formula  symmetry  case  theory  remark  result
bismuth diselenide  C2/m, No. 12  ultrathin sheet, 3-layer stack  HSE06+D3  -  energy of cleavage 0.39 J m⁻²
Si2CSn  Fmm2, No. 42  (100) surface, 9.2 Å thick film  LDA  doubtful: it includes the strain energy of another functional's geometry  surface energy per unit area 1.15 J m⁻²
AcHO2  P21, No. 4  (100) surface, 8.5 Å thick film  HISS  -  conduction band minimum below the vacuum level 0.95 eV
Co6Al5Ge  Cmmm  Cu substituting for Co (14-fold site), 16.7% Cu  LDA  -  DOS near E_F (about ±0.4 eV) 0.619 states/eV per atom; spin polarisation near the Fermi level 2.34 %
YNb2Ru3  P4/mmm, No. 123  neutral niobium self-interstitial, 24-atom cell, chemical potentials of the pure elements  PBEsol  -  energy of formation 5.87 eV
K2LaO6I  Fm-3m, No. 225  -  AM05  -  average ε_∞ 3.677; polarization-averaged long-wavelength refractive index 1.917; Δn (n_e − n_o) 0.000
Sn2Ge3STe4  Cm, No. 8  -  PBEsol  -  volume 27.6 A^3/atom
Au5Cu7  C2/m, No. 12  neutral oxygen interstitial, 36-atom cell, Au-rich growth conditions  HSE06  doubtful: it includes the strain energy of another functional's geometry  energy of formation 0.36 eV
Sc4PdGa3  Pmm2, No. 25  -  HSE06  -  DOS near E_F (about ±0.4 eV) 0.520 states/eV per atom
TaCuGe  Pnma, No. 62  (001) surface, 7.4 Å thick film  HSE12s+SOC  -  workfunction 4.32 eV
RuBiPb  Fdd2, No. 43  -  PET-MAD-S 1.6 (machine-learned potential)  -  Debye temperature from elastic constants 212.2 K
VRh5  -  (010) surface slab, ca. 11 Å thick  PBEsol  -  computed E_gap 0.00 eV
ScFeGe  P4/nmm  Co substituting for Fe, 1 in 8  PET-OMat-S (machine-learned potential)  -  substitutional energy -0.27 eV
SnZr2MoS8  C2/m, No. 12  neutral zirconium-site vacancy, periodic cell with 24 atoms  BLYP  -  DOS near E_F (about ±0.4 eV) 0.537 states/eV per atom
Co4Pt3  I4/mmm, No. 139  (101) surface, 7.9 Å thick film  r2SCAN  -  mean nearest-neighbour (NN) spacing 2.440 angstrom; separation of the film's two opposite outermost atomic planes 6.991 angstrom; smallest interatomic separation 2.312 angstrom
Nb2V3Fe  P63/mmc, No. 194  -  PBEsol  -  minimum optical phonon frequency ω_min at the Γ point (imaginary modes negative) 116.2 cm-1
IrZn8  I4/mmm, No. 139  (100) surface, 8.1 Å thick film  PET-MAD-S 1.6 (machine-learned potential)  -  surface energy per unit area 0.96 J m⁻²
Ga7AlN6P2  Cm  neutral Al-on-Ga antisite (site 6 of 7), 32-atom cell, from the pure elements  HSE06  doubtful: it includes the strain energy of another functional's geometry  energy of formation -1.17 eV
BiIn3Se6  P21/m  -  r2SCAN  -  volume 28.1 A^3/atom
Y3Fe4Ga4  I-43m  -  PET-OMat-S (machine-learned potential)  -  minimum optical phonon frequency ω_min at the Γ point (imaginary modes negative) 69.83 cm-1
Y5RhPd4  P4/mmm, No. 123  -  PET-OMAD-S (machine-learned potential)  -  E_form -0.86 eV per atom
NbNi2Sn  Fm-3m  neutral Ni vacancy, 32-atom cell, from the pure elements  PBEsol  -  energy of formation 0.55 eV
Cs2HfF4Cl2  C2/m, No. 12  selenium on the chlorine site, site fraction 1/8  HSE12  -  computed largest eigenvalue gap in the neighborhood of the Fermi level 3.453 eV; computed gap between the highest occupied and lowest unoccupied levels 2.208 eV; cell spin magnetic moment 1 μ_B; largest on-site spin moment 0.541 μ_B
MoPt5Cu4  P4/mmm, No. 123  (101) surface, 10.9 Å thick film  r2SCAN  -  DOS near E_F (about ±0.2 eV) 0.710 states/eV per atom